At the r2SCAN meta-GGA level, LiMnVF$_6$ (P4$_2$nm, #102) (-2.25% (110) biaxial strain) shows a density of states within about 0.4 eV of the Fermi level of 0.379 states/eV per atom, a spin polarisation near the Fermi level of 100 %, a largest spin moment on one atom of 4.561 μB, an energy relative to the unstrained cell of 7.789 meV/atom and a mean in-plane stress, positive in tension of -4.592 GPa.

According to LAK, Ti3Co3Ge2Si (P-6) has a density of states within about 0.2 eV of the Fermi level of 0.668 states/eV per atom.